DFT results

At the LDA level, Ti6C [P-31m] shows a density of states within about 0.2 eV of the Fermi energy of 0.979 states/eV per atom.
At the BEEF-vdW level, W<sub>2</sub>CoPt [Pmm2] shows a density of states within about 0.2 eV of the Fermi energy of 0.625 states/eV per atom and a ⟨v<sub>F</sub>⟩ of 4.231 10⁵ m/s.
According to PBEsol, Cu2TiP2 [P-3m1] has a density of states within about 0.2 eV of the Fermi energy of 0.206 states/eV per atom, a Voigt–Reuss–Hill shear modulus of 67.45 GPa, a polycrystalline Young's modulus (Hill) of 175.3 GPa, an elastic constant C<sub>11</sub> of 242.9 GPa, an elastic constant C<sub>12</sub> of 99.30 GPa and an elastic constant C<sub>13</sub> of 100.7 GPa.
At the HSEsol level, Nb<sub>2</sub>RuMo<sub>4</sub> [R3m] shows a density of states within about 0.2 eV of the Fermi energy of 0.472 states/eV per atom.
According to LDA, Y<sub>2</sub>SeS [R3m] has a density of states within about 0.2 eV of the Fermi energy of 0.177 states/eV per atom.
According to LDA, Cu3SeF2 [Immm] has a density of states within about 0.2 eV of the Fermi energy of 0.286 states/eV per atom.
At the r²SCAN+rVV10 level, Al<sub>2</sub>Ni<sub>3</sub>In [R-3m] shows a density of states within about 0.2 eV of the Fermi energy of 0.418 states/eV per atom.
According to r²SCAN+rVV10, BaZnGe [P6<sub>3</sub>/mmc] has a density of states within about 0.2 eV of the Fermi energy of 0.199 states/eV per atom.
According to LDA, MgAg<sub>5</sub> [F-43m] has a density of states within about 0.2 eV of the Fermi energy of 0.360 states/eV per atom.
At the vdW-DF3-opt2 level, MoI<sub>6</sub> [R-3] (under 8 GPa pressure) shows a density of states within about 0.2 eV of the Fermi energy of 0.579 states/eV per atom.
At the PBEsol+SOC level, WVS3Se [#156] (ε_biax = +1% in the (0001) plane) shows a density of states within about 0.2 eV of the Fermi energy of 0.371 states/eV per atom, a maximum atom-resolved spin moment of 0.689 μB and a maximum on-site orbital magnetic moment (absolute value) of 0.006 μB.
At the LDA level, SiC [P-6m2] shows a density of states within about 0.2 eV of the Fermi energy of 0.286 states/eV per atom, a ⟨v<sub>F</sub>⟩ of 10.71 10⁵ m/s and an energy per atom referenced to the P63mc structure of 1279 meV per atom.
At the LDA level, NbIrCuAl [F-43m] (with the lattice vectors of NbCoCuAl) shows a density of states within about 0.2 eV of the Fermi energy of 0.299 states/eV per atom and a ⟨v<sub>F</sub>⟩ of 2.086 10⁵ m/s.
According to rVV10, Zr3SeTe5 [P3m1] (-1.6% biaxial strain in the (0001) plane) has a density of states within about 0.2 eV of the Fermi energy of 0.317 states/eV per atom, a strain energy E<sub>s</sub> of 4.020 meV per atom and a mean biaxial stress (tension positive) of -1.195 GPa.
At the r²SCAN level, BaPd<sub>2</sub>Sn<sub>2</sub> [C2/m] shows a density of states within about 0.2 eV of the Fermi energy of 0.523 states/eV per atom.
According to r²SCAN+SOC, HfPt [P2<sub>1</sub>/m] has a density of states within about 0.2 eV of the Fermi energy of 0.451 states/eV per atom and a ⟨v<sub>F</sub>⟩ of 4.043 10⁵ m/s.
At the OFR2 level, Ti<sub>4</sub>AuAg [Cmmm] shows a density of states within about 0.2 eV of the Fermi energy of 0.554 states/eV per atom.
At the LDA level, YTiPO [P4/nmm] (with the lattice vectors of YRuPO) shows a density of states within about 0.2 eV of the Fermi energy of 0.425 states/eV per atom.
At the HSE12 level, BaPd<sub>2</sub>Au<sub>4</sub> [I4/mmm] shows a density of states within about 0.2 eV of the Fermi energy of 0.205 states/eV per atom.
At the HSE06 level, ZrSn<sub>2</sub> [I4/mcm] shows a density of states within about 0.2 eV of the Fermi energy of 0.345 states/eV per atom, an elastic constant C<sub>11</sub> of 50.05 GPa, an elastic constant C<sub>12</sub> of 57.39 GPa, an elastic constant C<sub>13</sub> of 18.17 GPa, an elastic constant C<sub>33</sub> of 103.6 GPa and an elastic constant C<sub>44</sub> of 35.23 GPa.
According to HSE06, MgLa<sub>2</sub> [Cmcm] ((001)-plane biaxial strain: -1%) has a density of states within about 0.2 eV of the Fermi energy of 0.996 states/eV per atom, a strain energy E<sub>s</sub> of 1.288 meV per atom and a mean biaxial stress (tension positive) of -0.688 GPa.
At the PBEsol level, LiO8 [C2] shows a density of states within about 0.2 eV of the Fermi energy of 0.286 states/eV per atom.
At the HSE06 level, InBi [P4/nmm] (+0.75% shear strain between [100] and [001]) shows a density of states within about 0.2 eV of the Fermi energy of 0.213 states/eV per atom, a ⟨v<sub>F</sub>⟩ of 7.225 10⁵ m/s, a strain energy E<sub>s</sub> of 0.156 meV per atom and a shear stress τ of 0.220 GPa.
At the HSE06 level, PdAuIn [Imma] (with the lattice vectors of NiAuIn) shows a density of states within about 0.2 eV of the Fermi energy of 0.259 states/eV per atom.